Computed values

Compound & Symmetry & Case & Theory & Remark & Result \\
\hline
3C-silicon carbide & - & C-site Fe (Fe$_{C}$), off-site Fe (Fe_i-vacancy-like), q = +1, total spin moment 1 μ$_{B}$ & HSE06 & from a small supercell, whose images affect the defect strongly & on-site force constant of Fe (softest direction) 9.4 eV/Å²; on-site force constant of Fe (intermediate direction) 20.6 eV/Å²; on-site force constant of Fe (stiffest direction) 28.4 eV/Å² \\
BN & F-43m & Fe on B's site, charge +1 & PBEsol & from a small supercell, whose images affect the defect strongly & on-site force constant of Fe (in any direction) 39.1 eV/Å² \\
indium gallium zinc oxide & R3m & Ga-site Fe (Fe$_{Ga}$), chemically ordered model, uncharged defect, 5 unpaired e⁻ & HSE06 & - & on-site force constant of Fe (softest direction) 15.8 eV/Å²; on-site force constant of Fe (intermediate direction) 20.2 eV/Å²; on-site force constant of Fe (stiffest direction) 20.2 eV/Å² \\
monoclinic hafnium oxide & - & interstitial Fe (Fe$_{i}$), defect charge +3, spin magnetic moment 3 μ$_{B}$ & HSE06 & - & on-site force constant of Fe (softest direction) 9.4 eV/Å²; on-site force constant of Fe (intermediate direction) 38.9 eV/Å²; on-site force constant of Fe (stiffest direction) 40.4 eV/Å² \\
β-silicon nitride & - & interstitial Fe (Fe$_{i}$), defect charge +1, spin magnetic moment 3 μ$_{B}$ & PBEsol & - & on-site force constant of Fe (softest direction) 3.3 eV/Å²; on-site force constant of Fe (intermediate direction) 3.3 eV/Å²; on-site force constant of Fe (stiffest direction) 3.7 eV/Å² \\
wurtzite AlN & P63mc & Fe on Al's site, neutral, 5 unpaired electrons & r2SCAN & - & on-site force constant of Fe (softest direction) 17.3 eV/Å²; on-site force constant of Fe (intermediate direction) 19.5 eV/Å²; on-site force constant of Fe (stiffest direction) 19.5 eV/Å² \\
c-indium oxide & - & interstitial Fe (Fe$_{i}$), defect charge +3, spin magnetic moment 5 μ$_{B}$ & PBEsol & rough, as an atom is too loosely held to be harmonic & on-site force constant of Fe (softest direction) 12.4 eV/Å²; on-site force constant of Fe (intermediate direction) 12.4 eV/Å²; on-site force constant of Fe (stiffest direction) 13.5 eV/Å² \\
zincblende Ge$_{0.5}$Si$_{0.5}$ & F$\bar{4}$3m & Ge-site Fe (Fe$_{Ge}$), ordered model, q = -1, S = 1/2 & PBEsol & rough, as its electronic state depends on the k-points & on-site force constant of Fe (softest direction) 14.9 eV/Å²; on-site force constant of Fe (intermediate direction) 14.9 eV/Å²; on-site force constant of Fe (stiffest direction) 17.9 eV/Å² \\